First-principles data

Q: What does r2SCAN+rVV10//rev-vdW-DF2 give for CHCHCHO* + O* → CCHCHO* + OH* on Cu(111) (remark: not checked against measurements)?
A: The ΔE_rxn (species adsorbed separately) is -0.21 eV.

Task: estimate the PBEsol on rescaled r2SCAN geometries result for a free-standing 1.9 nm thick (111) film of Ag (Fm-3m) (8 atomic layers, 300 K, current along [10-1]) (remark: not checked against measurements).
Answer: ballistic electrical conductance per unit transverse length 22.4 G₀/nm, conductance per unit cross-section in the ballistic limit 0.926 ×10¹⁵ S/m², ballistic conductance per unit area relative to bulk 1.00 and conductivity relative to bulk at the same constant relaxation time 0.947

Task: estimate the r2SCAN+rVV10//rev-vdW-DF2 result for surface-bound CH2N on PtSi (011) in the b < a < c axis setting, Si-terminated (remark: the same calculation in rev-vdW-DF2 missed its lab check).
Answer: reaction energy to form it from the gases CH4, NH3 and H2 1.37 eV

Task: estimate the rev-vdW-DF2 result for an ordered monolayer of the thiol C11H24OS (R-SH → RS* + H*, R = 11-hydroxyundecyl, H* on a surface anion) on bare (111)-oriented Cu2O surface (3.23 molecules per square nanometre, with 1 in the computational cell) (remark: this kind of calculation missed its lab check; such tilts were far too large; a non-stoichiometric surface may be more stable; includes a rearrangement of the surface).
Answer: tilt angle of the tails relative to the surface normal 52 degrees

Task: estimate the HSE06 ΔSCF on r2SCAN+rVV10 geometries result for a Br atom (no bond to the surface; accepting 3 H bonds from O) of reacted HBr (split into Br (with no bond to the surface) and H (on O)) on a-Al2O3 with OH coverage of 7.2 nm⁻² (adsorbed at an areal density of 0.90/nm²) (remark: its lab check passed, but had no case like this; one small patch, and a learned potential made the glass; the surface is metastable, as it has a lower form; other products may be lower).
Answer: Br 3d5/2 XPS peak position on a binding-energy scale zeroed at the adsorbate-free surface's vacuum level and calibrated with one measured line 73.47 eV

Q: What does RPBE//rev-vdW-DF2 give for Ru(chd) adsorbed on Ru(0001) precovered with 7.5 CO per nm² (1.59 nm² cell, chd: 1,3-cyclohexadiene) (remark: the same calculation in rev-vdW-DF2 missed its lab check on clean surfaces)?
A: The formation energy with Ru(s), CH4(g) and H2(g) as reference states is 8.32 eV.

Q: What does PBE0-D3(BJ)/SMD//B3LYP-D4 give for Ge–N bond breaking by HF(aq) aided by H3O⁺(aq) at an oxidized germanium nitride surface (cluster model: Ge(OH)3-NHGe(OH)3) (explicit solvation by 3 extra waters, 1 molar etchant in preassociated form, associative channel) (remark: this method missed its lab check)?
A: The relative Gibbs energy of the pre-reactive complex (25 °C, separated reactants as zero) is 1.7 kJ mol⁻¹, the G(TS1) − G(separated reactants) for Ge–F formation at 25 °C is 12.0 kJ mol⁻¹, the ΔG(INT) vs. separated reactants (adduct, 25 °C) is -31.0 kJ mol⁻¹, the Gibbs free energy change ΔG on going from the separated reactants to the second TS (Ge–N scission) at 25 °C is -0.1 kJ mol⁻¹ and the relative free energy of the product complex (PC) at 25 °C, with the sum of the isolated reactants set to zero is -40.6 kJ mol⁻¹.

Task: estimate the DD-PBE0 + transition-state theory with r2SCAN prefactors result for an O vacancy in amorphous Ga-Zn oxide (Ga:Zn = 1:1) (162-atom sample no. 8) (remark: a learned potential made the glass; not checked against measurements).
Answer: activation energy of diffusion for the defect in the +2 charge state, 100–400 °C 2.33 eV and log10 of the Arrhenius prefactor of the diffusivity in cm²/s for charge +2 between 100 and 400 °C 0.3

Q: What does r2SCAN + Landauer transport give for the complex stacking fault on (1 1 1) with displacement vector 1/6[1 1 -2] in L12 Al3Sc (remark: this method missed its lab check on pure metals' clean boundaries)?
A: The area-normalized resistance is 0.952 fΩ m², the mean reflection coefficient for electrons is 34.1 % and the Landauer conductance per unit area is 0.3586 ×10¹⁵ S/m².

Task: estimate the LAK on r2SCAN geometries result for an In atom (bonded to 6 O; 3.99 Å from the defect) at an O vacancy holding one H (charge +1; as H on metal; the missing O was bonded to 1 In and 3 Zn; nearest metals Zn at 2.0 Å, Zn at 2.0 Å, In at 2.4 Å, Zn at 2.4 Å and Zn at 3.2 Å) in In-Zn-O in the amorphous phase (In:Zn at. ratio 1:3) (remark: such values missed their lab check, which had only other elements; a learned potential made the glass).
Answer: ¹¹⁵In nuclear quadrupole coupling constant (C_Q) 114 MHz

Task: estimate the DD-r2SCAN result for a Ga dopant on a Si site in α-quartz silicon dioxide (spin magnetic moments of 2 and 1 μB in charge states +1 and 0, respectively, metastable in charge state 0).
Answer: mass-weighted structural difference ΔQ = (Σ mi ΔR_i²)^½ between charge states +1 and 0 2.45 amu^½ Å and maximum atomic displacement between charge states +1 and 0 0.20 Å

Task: estimate the r2SCAN on HSE06 geometries result for a Mn dopant on a Si site in β-silicon nitride (charge +1, spin 1, about Cs symmetry, nucleus: N with 1 Mn at 1.74 Å and 2 Si at 1.78 Å, 1.74 Å from the atom with the most spin).
Answer: ¹⁴N nuclear quadrupole coupling constant 0.94 MHz and net unpaired spin inside the atomic Voronoi polyhedron -0.066 electrons

Task: estimate the rev-vdW-DF2 on r2SCAN+rVV10 geometries result for one Mg atom on a freestanding ML h-BN membrane with a single B-site vacancy (V_B) (remark: the same calculation in r2SCAN+rVV10 missed its lab check).
Answer: adsorption energy at the most stable site, relative to the isolated atom (positive = bound) 5.96 eV, saddle-point energy for permeation relative to the free atom -4.69 eV, relative energy of the deepest site (zero: adatom on pristine sheet) -5.81 eV and energy at the top of the pass-through path measured from the adatom state on the pristine monolayer -4.54 eV

Q: What does ωB97X-D3(BJ) give for gaseous GeH2(py) (name: dihydrido(pyridine)germanium)?
A: The central atom–ligand distance d(Ge–H) is 1.594 Å, the Ge–N separation is 2.132 Å, the hydrogen–germanium–hydrogen angle is 93 degrees and the θ(H–Ge–N) is 88 degrees.

Q: What does ωB97M-V/SMD//B3LYP-D4 with 12 explicit outer waters give for [Ru(OH)2(H2O)4]⁰(aq) (octahedral coordination, spin singlet)?
A: The mean IAO-derived total charge carried by the outer-shell waters is -0.14 e.

Q: What does ωB97M-V/SMD//B3LYP-D4 give for the aqueous cleavage of the Si-Si bond of SiH(SiH3)(OH)-SiH3 (a cluster model of silicon) by water (3 further explicit waters, in pure water, associative path) (remark: this method missed its lab check)?
A: The electronic energy of the pre-reaction complex with respect to the separated reactants is -33.3 kJ mol⁻¹, the relative electronic energy of TS1 (Si–O formation and 2 H transfers, separated reactants taken as zero) is 45.6 kJ mol⁻¹, the ΔE_elec of the first intermediate (adduct) vs. separated reactants is 38.3 kJ mol⁻¹, the electronic energy of TS2 (Si–Si bond cleavage) relative to separated reactants is 53.7 kJ mol⁻¹, the electronic energy of the bond-cleaved second intermediate (new substituent at the center) measured from the reactants at infinite separation is 43.0 kJ mol⁻¹ and the electronic energy of the hydrogen-transfer transition state (TS3) referenced to the infinitely separated reactants is 54.1 kJ mol⁻¹.

Q: What does RPBE//rev-vdW-DF2 give for CH2C adsorbed on the Si-terminated HfSi(210) surface (b < c < a) (remark: the same calculation in rev-vdW-DF2 missed its lab check)?
A: The energy of formation from CH4(g) and H2(g) is 2.77 eV.

Task: estimate the PBEsol ΔSCF on r2SCAN+rVV10 geometries result for a Cl atom (bonded to Si, and to Zn of the surface) of intact adsorbed SiCl4 on clean a-InGaZnO4 slab (adsorbed at an areal density of 0.86/nm²) (remark: its lab check passed, but had no case like this; one small patch, and a learned potential made the glass; at best metastable, as a reacted form is lower).
Answer: Cl 2p3/2 XPS peak position on a binding-energy scale zeroed at the adsorbate-free surface's vacuum level and calibrated with one measured line 205.49 eV

Task: estimate the LDA result for rutile TiO2 with 1 Si for Ti in 16 formula units (stress-free, space group Fmmm, the ideal rutile cell's axes a ≤ b, single domain at 0 K and fixed strain) (remark: the same calculation in r2SCAN+rVV10 missed its lab check; functionals disagree on whether it's polar; undoped rutile TiO2 comes out much too soft).
Answer: lowest principal static k-value 121, intermediate principal value of the static permittivity tensor 136 and highest principal value of the static permittivity tensor 279

Q: What does r2SCAN-D4/SMD//B3LYP-D4 give for the aqueous cleavage of the Si-N bond of Si(NH2)2F-NHSiH3 (a cluster model of silicon nitride) by acid hydrolysis with H3O⁺ (3 further explicit waters, etchant at 1 mol/L, associative path) (remark: this method missed its lab check; in ωB97M-V/SMD it lies below a neighboring minimum, so is no barrier from that side)?
A: The ΔG‡ of TS3 (step with 2 H transfers) with respect to the separated reactants at 25 °C is -33.1 kJ mol⁻¹.

Task: estimate the GGA-PBEsol result for Ge-doped tetragonal Hf0.5Zr0.5O2 (P42/nmc) with 25% of the cation sites substituted (σ = 0, single SQS configuration, Hf12Zr12Ge8O64) (remark: not checked against measurements; the tetragonal cell is distorted, and is tetragonal only on average).
Answer: smallest of the three pseudocubic lattice parameters 4.963 Å, intermediate axis length of the pseudocubic unit cell 5.013 Å and longest cell edge in the pseudocubic setting 5.264 Å

Q: What does PBEsol on HSE06 geometries give for a pair made of interstitial C and a substitutional Ge atom in diamond cubic silicon (net charge -1, electron spin 1/2, roughly Cs local symmetry)?
A: The total spin-up minus spin-down population of the C atoms is 0.01 electrons, the total spin-up minus spin-down population of the Ge atoms is 0.00 electrons and the total spin-up minus spin-down population of the Si atoms is 0.99 electrons.

Q: What does PBEsol (partly with r2SCAN force constants) + T-matrix and Boltzmann transport give for La on Ge's site in zinc-blende GeSi (F-43m) (ordered model, charge -1, La relaxed off the site, like an interstitial beside a vacancy, no free-carrier scattering, 1e20 defects/cm³) (remark: the same calculation in r2SCAN missed its lab check on dopants that give free carriers; from a small supercell, whose images affect the defect strongly; the real, disordered material conducts heat much less well; rough, as an atom is too loosely held to be harmonic)?
A: The lattice thermal conductivity κL at 300 K in the mass-only approximation for defect scattering is 61.3 W/mK and the lattice thermal conductivity κL at 300 K including only the force-constant perturbation of the defect is 21.1 W/mK.

Task: estimate the HSE06 result for a gallium–arsenic divacancy in cubic gallium(III) arsenide (charge -1, spin 1/2, about Cs symmetry, nucleus: As with 4 Ga at 2.45 to 2.46 Å, 6.21 Å from the atom with the most spin, mean of 2 alike) (remark: this charge is never the stable one; the isotropic part lacks core polarization; in a test radical the isotropic part was over 25% off the all-electron value).
Answer: ⁷⁵As hyperfine principal component A1 (ordered by increasing magnitude) 25.3 MHz, arsenic-75 hyperfine tensor eigenvalue with the middle absolute value 26.0 MHz and arsenic-75 hyperfine tensor eigenvalue with the largest absolute value 39.2 MHz

Task: estimate the ωB97M-V//ωB97X-D3(BJ) (ωB97X-V for some structures) result for the gas-phase oxidative addition Ru(PhEt) + CH3OH → RuH(CH3O)(PhEt) (PhEt: ethylbenzene).
Answer: κ_Eck at 100 °C for the highest TS along the path on the singlet PES 1.1, κ_Eck at 200 °C for the highest TS along the path on the singlet PES 1, κ_Eck at 300 °C for the highest TS along the path on the singlet PES 1 and κ_Eck at 400 °C for the highest TS along the path on the singlet PES 0.99

Q: What does PBEsol (partly with r2SCAN force constants) + T-matrix and Boltzmann transport give for a Cu dopant on an Al site in zinc-blende aluminum antimonide (net charge -2 per defect, number density 1 x 10^20/cm^3, scattering by free charge carriers excluded) (remark: the same calculation in r2SCAN missed its lab check on dopants that give free carriers; the defect's scattering is probably a little low)?
A: The average inverse relaxation time for phonon-defect scattering at 0.5 THz (force-constant change ΔK only) is 0.020 ns⁻¹, the average inverse relaxation time for phonon-defect scattering at 1 THz (force-constant change ΔK only) is 0.49 ns⁻¹, the average inverse relaxation time for phonon-defect scattering at 1.5 THz (force-constant change ΔK only) is 6.9 ns⁻¹, the average inverse relaxation time for phonon-defect scattering at 2 THz (force-constant change ΔK only) is 20 ns⁻¹ and the average inverse relaxation time for phonon-defect scattering at 3 THz (force-constant change ΔK only) is 7.9 ns⁻¹.

Task: estimate the r2SCAN on r2SCAN+rVV10 geometries result for intact adsorbed HexSH on TiN(100) (clean surface) (adsorbed at an areal density of 0.86/nm²).
Answer: surface work function in the presence of the adsorbate 2.20 eV

Task: estimate the harmonic transition-state theory on optB88-vdW//rev-vdW-DF2 result for the bond scission of adsorbed CHCHC that gives CHC* and CH* on Si-terminated WSi2(112) with the tetragonal crystal structure (remark: the same calculation in rev-vdW-DF2 missed its lab check on barriers; a much lower path may exist).
Answer: log10 of the forward rate coefficient in s⁻¹ at 200 °C -10.9, log10 of the forward rate coefficient in s⁻¹ at 300 °C -6.7 and log10 of the forward rate coefficient in s⁻¹ at 400 °C -3.8

Task: estimate the r²SCAN result for an O atom (bonded to 2 In and 1 Ga; 3.93 Å from the defect) at interstitial H (charge -1; as a hydroxyl; nearest metals In at 2.5 Å, Zn at 2.7 Å, In at 2.8 Å, In at 2.8 Å and In at 3.1 Å) in amorphous indium gallium zinc oxide with an atomic ratio of In:Ga:Zn = 2:1:3 (remark: such values missed their lab check; a learned potential made the glass; it may ionize in a larger cell; metals trap two of the electrons, and in HSE06 such forms are almost never as stable as charge +1; includes a lasting rearrangement of the glass).
Answer: NQCC C_Q for ¹⁷O 5.46 MHz and EFG tensor asymmetry 0.38

Q: What does LDA on r2SCAN+rVV10 geometries give for N_O at the 180° domain wall on (010) in polar orthorhombic Hf0.5Zr0.5O2 (space group Pca2_1) (with the tetragonal pattern kept and the polar layers in register, cations ordered in planes that alternate along c, at +1% biaxial strain across the polar axis, charge -1, defect at (0.25, 0.75, 0.25) of the non-polar parent's cell, 3-fold O site, one defect per 53 Å² of wall) (remark: not checked against measurements; the wall slides freely from some places; the wall is held partway through a step, so it depends on the defects' spacing; uncorrected for its images' field, which can attract the wall)?
A: The defect–domain-wall binding energy (positive = attractive) is 0.238 eV.

Q: What does rev-vdW-DF2 give for the CC(CF3)O/Ir(111) adsorption system?
A: The shortest C-Ir distance (adsorbate C, surface Ir) is 1.98 Å, the shortest O-Ir distance (adsorbate O, surface Ir) is 2.10 Å, the longest C-C bond length in the adsorbate is 1.53 Å, the C–O bond distance in the adsorbate is 1.34 Å and the C–F bond distance in the adsorbate is 1.35 Å.

Q: What does r2SCAN+rVV10 give for tetrakis(tert-butoxo)hafnium adsorbed on a full inhibitor layer of bis(dimethylamino)dimethylsilane (bound by SiMe2(NMe2)2 → SiC4H12N* + C2H6N*; 1.3 per nm²) on bare W(110) surface (in-plane cell area 1.48 nm²)?
A: The minimum Hf(molecule)–H(inhibitor) distance is 3.15 Å, the z-position of the precursor Hf relative to the top heavy atom of the undisturbed layer is 3.8 Å and the q_Bader of the adsorbed molecule is -0.01 e.